DFT results

According to HSE06+D3, Zr₂N₂ClI (Pmm2) has a volume per atom of 22.4 Å³/atom.
According to PBEsol+DMFT, a neutral Ni-on-Sb antisite in Ni6Sb (P4/mmm) (28-atom cell) has a largest paramagnetic-state d-shell local moment at long times of 0.743 Bohr magnetons and a highest instantaneous on-site magnetic moment of the d electrons of 1.066 Bohr magnetons.